DFT results

## ZnF<sub>2</sub>(110) slab with one more ZnF<sub>2</sub> unit, reaction Zn(PMe3)* + PMe3(g) → Zn(PMe3)2* at the added Zn atom (originally bonded to 5 F), 1.65 nm² cell
rev-vdW-DF2//r2SCAN+rVV10 results
remark: not checked against measurements; a state may be metastable
ΔE<sub>rxn</sub> for the ligand-uptake step: -1.10 eV

## sixfold-coordinated site on the α-AlF<sub>3</sub> (01-12) surface, reaction Al(SCH3)2* + F* + CH3SH(g) → Al(SCH3)3* + HF(g) at a top Al atom (originally bonded to 6 F), 1.92 nm² cell
HSE06-D3(BJ)//r2SCAN+rVV10 results
remark: not checked against measurements; a state may be metastable
ΔE<sub>rxn</sub> for the ligand-uptake step: 1.68 eV

## bare CoO(100), reaction Co(CH3COO)* + CH3COOH(g) → Co(CH3COO)2* + H* (on O) at a top Co atom (originally bonded to 5 O), 1.42 nm² cell
r2SCAN+rVV10 results
remark: not checked against measurements
ΔE<sub>rxn</sub> for the ligand-uptake step: -1.49 eV

## MnCl<sub>2</sub>(10-14) slab, reaction Mn(acnac)* + Cl* + Hacnac(g) → Mn(acnac)2* + HCl(g) (acnac = 4-iminopent-2-en-2-olate) at a top Mn atom (originally bonded to 5 Cl), 1.58 nm² cell
RPBE//r2SCAN+rVV10 results
remark: not checked against measurements
ΔE<sub>rxn</sub> for the ligand-uptake step: 1.23 eV